According to HISS, interstitial iridium (Irᵢ) in monoclinic HfO₂ [P2₁/c] (spin-polarized, total moment 0 μB at charge state +3 and 1 μB at charge state +2) (remark: a lower electronic state was found; an unsure charge correction; such values missed their lab check) has a ΔE_rel at q = +3, initial geometry q = +2 of 2.08 eV, a HR factor, q = +3, starting at the q = +2 geometry of 49, a 1D effective phonon energy ħΩ, charge +3, +3/+2 CCD of 39 meV, a ΔE_rel at q = +2, initial geometry q = +3 of 2.79 eV, a HR factor, q = +2, starting at the q = +3 geometry of 69 and a 1D effective phonon energy ħΩ, charge +2, +3/+2 CCD of 38 meV.

At the HISS level, interstitial molybdenum (Moᵢ) in wurtzite GaN [P6₃mc] (M_tot = 2 μ_B at q = +4, M_tot = 3 μ_B at q = +3, metastable state at q = +4) (remark: an unsure charge correction; such values missed their lab check) shows a ΔE_rel at q = +4, initial geometry q = +3 of 0.84 eV, a HR factor, q = +4, starting at the q = +3 geometry of 23, a 1D effective phonon energy ħΩ, charge +4, +4/+3 CCD of 32 meV, a ΔE_rel at q = +3, initial geometry q = +4 of 0.98 eV, a HR factor, q = +3, starting at the q = +4 geometry of 27 and a 1D effective phonon energy ħΩ, charge +3, +4/+3 CCD of 33 meV.

At the HSE06 level, a silicon vacancy defect (VSi) in zinc-blende Si₀.₅Ge₀.₅ [F4̄3m] (atomically ordered alloy, net magnetization 2 μB/cell (q = -2), 1 μB/cell (q = -3)) (remark: the spin is unsure; such values missed their lab check) shows a ΔE_rel at q = -2, initial geometry q = -3 of 0.13 eV, a HR factor, q = -2, starting at the q = -3 geometry of 9.2, a 1D effective phonon energy ħΩ, charge -2, -2/-3 CCD of 14 meV, a ΔE_rel at q = -3, initial geometry q = -2 of 0.14 eV, a HR factor, q = -3, starting at the q = -2 geometry of 9.8 and a 1D effective phonon energy ħΩ, charge -3, -2/-3 CCD of 14 meV.

At the DD-r2SCAN level, interstitial gold (Auᵢ) in sapphire (Al₂O₃) (M_tot = 0 μ_B at q = +1, M_tot = 1 μ_B at q = 0, metastable state at q = 0) (remark: one charge is never the lowest (negative U); it has rearranged away from the named sites; from an extrapolated curve; such values missed their lab check) shows a ΔE_rel at q = 0, initial geometry q = +1 of 1.50 eV and a HR factor, q = 0, starting at the q = +1 geometry of 40.

According to r2SCAN, a gold dopant on a silicon site (AuSi) in 4H-SiC [P6₃mc] (at the h site of Si, total magnetic moment 2 μ_B for q = +1 and 3 μ_B for q = 0) (remark: such values missed their lab check) has a ΔE_rel at q = +1, initial geometry q = 0 of 0.19 eV, a HR factor, q = +1, starting at the q = 0 geometry of 2.5, a 1D effective phonon energy ħΩ, charge +1, +1/0 CCD of 54 meV, a ΔE_rel at q = 0, initial geometry q = +1 of 0.21 eV, a HR factor, q = 0, starting at the q = +1 geometry of 2.7 and a 1D effective phonon energy ħΩ, charge 0, +1/0 CCD of 59 meV.

According to DD-r2SCAN, a defect pair of interstitial hydrogen and silver on a lattice site (Hᵢ–Ag_Si) in Si-I (spin-polarized, total moment 1 μB at charge state -1 and 0 μB at charge state -2) (remark: this level is far from its measurements; such values missed their lab check) has a ΔE_rel at q = -1, initial geometry q = -2 of 0.11 eV, a HR factor, q = -1, starting at the q = -2 geometry of 5.7, a 1D effective phonon energy ħΩ, charge -1, -1/-2 CCD of 19 meV, a ΔE_rel at q = -2, initial geometry q = -1 of 0.11 eV, a HR factor, q = -2, starting at the q = -1 geometry of 5.5 and a 1D effective phonon energy ħΩ, charge -2, -1/-2 CCD of 19 meV.

At the r2SCAN level, interstitial potassium (Kᵢ) in alpha-quartz SiO₂ (spin-polarized, total moment 0 μB at charge state +1 and 1 μB at charge state 0) (remark: one charge is never the lowest (negative U); from an extrapolated curve; such values missed their lab check) shows a ΔE_rel at q = 0, initial geometry q = +1 of 3.46 eV.

At the DD-r2SCAN level, an osmium dopant on a zirconium site (OsZr) in baddeleyite (ZrO₂) (spin-polarized, total moment 1 μB at charge state -1 and 0 μB at charge state -2) (remark: such values missed their lab check) shows a ΔE_rel at q = -1, initial geometry q = -2 of 1.18 eV, a HR factor, q = -1, starting at the q = -2 geometry of 36, a 1D effective phonon energy ħΩ, charge -1, -1/-2 CCD of 27 meV, a ΔE_rel at q = -2, initial geometry q = -1 of 0.97 eV, a HR factor, q = -2, starting at the q = -1 geometry of 34 and a 1D effective phonon energy ħΩ, charge -2, -1/-2 CCD of 23 meV.